Within HSEsol, trigonal TiCrSi₃C₅ [P3m1] is found to have a calculated energy band gap of 0.8 eV.